DFT results

crystal & case & functional & remark & result \\
\hline
gas-phase reaction Ru(EtCp)2 + C6H5OH → Ru(OC6H5)(EtCp) + EtCpH & second reactant: a molecular model of a phenolic hydroxyl; surface modeled: an oxidised carbon mask, or a resist; EtCpH: 1-ethylcyclopentadiene & PW6B95-D3(BJ)//ωB97X-D3(BJ) & not checked against measurements; the saddle lies below the separated products & enthalpy of activation at 298 K (singlet pathway, from separated reactants) 185.4 kJ mol⁻¹ \\
gas-phase reaction Zn(OiPr)2 → ZnH(OiPr) + Me2CO & - & r2SCAN-D4//PBE0-D3(BJ) & not checked against measurements & one-step activation enthalpy at 298 K 122.4 kJ mol⁻¹ \\
gas-phase reaction ZrCl3(O2CH) → ZrHCl3 + CO2 & - & r2SCAN-D4//PBE0-D3(BJ) & not checked against measurements; the saddle lies below the separated products & one-step activation enthalpy at 298 K 163.6 kJ mol⁻¹ \\
SiH$_2$I$_2$ + SiCl$_2$ → SiH$_2$ISiCl$_2$I (insertion, gas phase) & - & ωB97M-V//ωB97X-D3(BJ) & this method missed its lab check on activation energies & enthalpy of activation at 298 K (singlet pathway, from separated reactants) 39.4 kJ mol⁻¹ \\
gas-phase reaction AlH2(iPr-amd) → AlH2(CH3) + CH3CH(CH3)NCNCH(CH3)CH3 & iPr-amd: N,N'-diisopropylacetamidinate & ωB97M(2)//PBE0-D3(BJ) & the same calculation in ωB97M-V missed its lab check on main-group barriers; the saddle lies below the separated products; a bond opens before this saddle, over an unknown barrier & ΔH‡(298 K), single step 252.7 kJ mol⁻¹ \\
the gas-phase reaction Ta(NtBu)(NMe2)3 + H2 → Ta(NtBu)H(NMe2)2 + HNMe2 & - & ωB97M-V//PBE0-D3(BJ) & not checked against measurements & H$_{TS}$ − ΣH(separated reactants) at 298 K, one step 109.3 kJ mol⁻¹; single-step Gibbs energy of the transition state relative to separated reactants at 298 K and 1 bar 142 kJ mol⁻¹; single-step Gibbs energy of the transition state relative to separated reactants at 500 K and 1 bar 166 kJ mol⁻¹; single-step Gibbs energy of the transition state relative to separated reactants at 700 K and 1 bar 190 kJ mol⁻¹ \\
gas-phase abstraction reaction of H atoms with Zn(CH$_3$)$_2$ to give Zn(CH$_2$)(CH$_3$) and H$_2$ & - & PW6B95-D3(BJ)//ωB97X-D3(BJ) & the same calculation in ωB97M-V missed its lab check on activation energies & enthalpy of the doublet transition state relative to the separated reactants at 298 K 25.2 kJ mol⁻¹ \\
gas-phase reaction Pb(NEt2)2 → PbH(NEt2) + EtN=CHMe & - & r2SCAN-D4//PBE0-D3(BJ) & not checked against measurements & one-step activation enthalpy at 298 K 99.3 kJ mol⁻¹ \\
gas-phase reaction Ru(C2H5)Cp(CO)2 → RuHCp(CO)2 + C2H4 & - & optB88-vdW//PBE0-D3(BJ) & the same calculation in ωB97M-V missed its lab check on main-group barriers; a bond opens before this saddle, over an unknown barrier & ΔH‡(298 K), single step 182.1 kJ mol⁻¹ \\
gas-phase reaction Si(OiPr)4 → Si(OH)(OiPr)3 + propene & - & r2SCAN-D4//PBE0-D3(BJ) & not checked against measurements & one-step activation enthalpy at 298 K 229.2 kJ mol⁻¹ \\
gas-phase oxidative-addition pathway from RhCl(CO) + NH$_3$ to RhH(NH$_2$)Cl(CO) & - & ωB97M-V//ωB97X-D3(BJ) & this method missed its lab check on activation energies & enthalpy of activation at 298 K (singlet pathway, from separated reactants) 44.5 kJ mol⁻¹ \\
the gas-phase reaction Ga(nBu)Cl2 → GaHCl2 + C4H8 & C4H8: 1-butene & r2SCAN-D4//PBE0-D3(BJ) & the same calculation in ωB97M-V missed its lab check & one-step activation enthalpy at 298 K 162.1 kJ mol⁻¹ \\
gas-phase reaction OsCp2 + H2O → OsCp(OH) + CpH & - & ωB97M-V//PBE0-D3(BJ) & not checked against measurements; the saddle lies below the separated products; the barrier from the reactants' complex may be much higher & H$_{TS}$ − ΣH(separated reactants) at 298 K, one step 226.6 kJ mol⁻¹; single-step Gibbs energy of the transition state relative to separated reactants at 298 K and 1 bar 265 kJ mol⁻¹; single-step Gibbs energy of the transition state relative to separated reactants at 500 K and 1 bar 292 kJ mol⁻¹; single-step Gibbs energy of the transition state relative to separated reactants at 700 K and 1 bar 319 kJ mol⁻¹ \\
the gas-phase reaction Ru(C6H6) + Si(OH)(NH2)3 → RuH(OSi(NH2)3)(C6H6) & second reactant: a molecular model of a silanol on nitride; surface modeled: silicon nitride & PW6B95-D3(BJ)//ωB97X-D3(BJ) (ωB97X-V for some structures) & not checked against measurements; another of the model's groups binds in the highest saddle, which may lie too low & enthalpy of activation at 298 K (singlet pathway, from separated reactants) -72.1 kJ mol⁻¹ \\
gas-phase reaction Si(CH3)3(NHSi(CH3)3) + cyclo[NHSiH2NHSiH2] → Si(CH3)3(NHSiH2NHSiH2NHSi(CH3)3) & second reactant: a molecular model of a silazane ring of two Si; surface modeled: silicon nitride & ωB97M-V//ωB97X-D3(BJ) & not checked against measurements; a structure keeps a stray imaginary mode & enthalpy of activation at 298 K (singlet pathway, from separated reactants) 72.3 kJ mol⁻¹ \\
the gas-phase reaction MoO2Br2 + HOSiH2OSiH2OH → MoO2(OSiH2OSiH2OH)Br + HBr & second reactant: a molecular model of a pair of neighbouring silanols; surface modeled: silica & r2SCAN-D4//ωB97X-D3(BJ) & not checked against measurements; a proton relay through the neighboring OH wasn't searched, and can be far lower; another of the model's groups binds in the highest saddle, which may lie too low & enthalpy of activation at 298 K (singlet pathway, from separated reactants) -3.8 kJ mol⁻¹ \\
the gas-phase reaction BH2(OMe) → BH + MeOH & - & r2SCAN-D4//PBE0-D3(BJ) & not checked against measurements; the saddle lies below the separated products & one-step activation enthalpy at 298 K 452.2 kJ mol⁻¹ \\
gas-phase oxidative addition CoCp(CO) + CH3CH2I → Co(C2H5)CpI(CO) & - & PW6B95-D3(BJ)//ωB97X-D3(BJ) & the same calculation in ωB97M-V missed its lab check on activation energies; backside and radical paths weren't searched & H(TS) − H(separated reactants) at 298 K on the triplet (S = 1) surface 49.2 kJ mol⁻¹ \\
gas-phase reaction SiH3(NSi2H6) + HF → SiH3F + disilazane & NSi2H6: disilylamido & CCSD(T)//PBE0-D3(BJ) & not checked against measurements; the barrier from the reactants' complex may be much higher & H$_{TS}$ − ΣH(separated reactants) at 298 K, one step 67.5 kJ mol⁻¹ \\
gas-phase reaction Mo(NEt2)5 → Mo(NHEt)(NEt2)4 + C2H4 & - & ωB97M-V//PBE0-D3(BJ) & not checked against measurements & one-step activation enthalpy at 298 K 264.8 kJ mol⁻¹; single-step barrier height in Gibbs free energy at 298 K and 1 bar 262 kJ mol⁻¹; single-step barrier height in Gibbs free energy at 500 K and 1 bar 261 kJ mol⁻¹; single-step barrier height in Gibbs free energy at 700 K and 1 bar 261 kJ mol⁻¹ \\
gas-phase reaction SiCl3(CH2CH2CH3) + SiH(NH2)3 → SiHCl2(CH2CH2CH3) + SiCl(NH2)3 & second reactant: a molecular model of a hydride on nitride; surface modeled: silicon nitride & r2SCAN-D4//ωB97X-D3(BJ) & not checked against measurements & enthalpy of activation at 298 K (singlet pathway, from separated reactants) 114.5 kJ mol⁻¹ \\
gas-phase reaction Al(CH3CH(CH2)CH3)2(CH2CHCH2) → AlH(CH3CH(CH2)CH3)(CH2CHCH2) + CH3C(CH2)CH3 & - & CCSD(T)//PBE0-D3(BJ) & the same calculation in ωB97M-V missed its lab check on main-group barriers; a bond opens before this saddle, over an unknown barrier & ΔH‡(298 K), single step 111.2 kJ mol⁻¹ \\
the gas-phase protolysis Rh(CH2CHCH2)(CO)2 + CH3OH → Rh(CH3O)(CO)2 + CH3CHCH2 & - & PBE0-D3(BJ)//ωB97X-D3(BJ) & the same calculation in ωB97M-V missed its lab check on activation energies; the saddle lies below the separated products & enthalpy of activation at 298 K (singlet pathway, from separated reactants) 46.5 kJ mol⁻¹ \\
the gas-phase reaction BH2(OiPr) → BH2(OH) + propene & - & PBE0-D3(BJ) & not checked against measurements & one-step activation enthalpy at 298 K 241.6 kJ mol⁻¹; activation entropy ΔS‡ at T = 298 K and p = 1 bar for a single step 15 J/(mol K) \\
formation of PtH(OH)Cl2(CO)2 from PtCl2(CO)2 and H2O by gas-phase oxidative addition & - & PW6B95-D3(BJ)//ωB97X-D3(BJ) & the same calculation in ωB97M-V missed its lab check on activation energies & enthalpy of activation at 298 K (singlet pathway, from separated reactants) 271.2 kJ mol⁻¹ \\
gas-phase reaction SiCl3(CH2CH2CH3) + SiH3OSiOSiH3 → SiCl(OSiH3)2(SiCl2(CH2CH2CH3)) & second reactant: a molecular model of a twofold Si, which is a silylene; surface modeled: silica & PBE0-D3(BJ)//ωB97X-D3(BJ) & not checked against measurements & enthalpy of activation at 298 K (singlet pathway, from separated reactants) 32.8 kJ mol⁻¹ \\
gas-phase reaction Al(CH3CH(CH3)O)(N(CH3)2)2 → Al(CH3CH(CH2)O)(N(CH3)2) + HN(CH3)2 & - & r2SCAN+rVV10//PBE0-D3(BJ) & the same calculation in ωB97M-V missed its lab check on main-group barriers; the saddle lies below the separated products & ΔH‡(298 K), single step 144.4 kJ mol⁻¹ \\
gas-phase reaction InH2(hmds) → InH + SiMe3(NHSiMe3) & hmds: bis(trimethylsilyl)amido & ωB97M(2)//PBE0-D3(BJ) & not checked against measurements & one-step activation enthalpy at 298 K 193.8 kJ mol⁻¹ \\
gas-phase oxidative-addition pathway from RhCl(CO) + SiH$_2$Cl$_2$ to Rh(SiH$_2$Cl)Cl$_2$(CO) & - & PW6B95-D3(BJ)//ωB97X-D3(BJ) & the same calculation in ωB97M-V missed its lab check on activation energies & H(TS) − H(separated reactants) at 298 K on the triplet (S = 1) surface 34.9 kJ mol⁻¹ \\
the gas-phase reaction GeH3(NEt2) → GeH4 + EtN=CHMe & - & CCSD(T)//PBE0-D3(BJ) & not checked against measurements & one-step activation enthalpy at 298 K 316.8 kJ mol⁻¹ \\
gas-phase reaction SiClI3 → SiClI + I2 & - & r2SCAN+rVV10//ωB97M-V & the same calculation in ωB97M-V missed its lab check on main-group barriers; the saddle lies below the separated products & ΔH‡(298 K), single step 273.1 kJ mol⁻¹ \\
gas-phase reaction Zn(dmap)2 + H2O → Zn(OH)(dmap) + Hdmap & dmap: 1-dimethylamino-2-propoxo & r2SCAN-D4//PBE0-D3(BJ) & not checked against measurements; the saddle lies below the separated products; the reactants first form a complex; the barrier from the reactants' complex may be much higher & H$_{TS}$ − ΣH(separated reactants) at 298 K, one step -36.9 kJ mol⁻¹ \\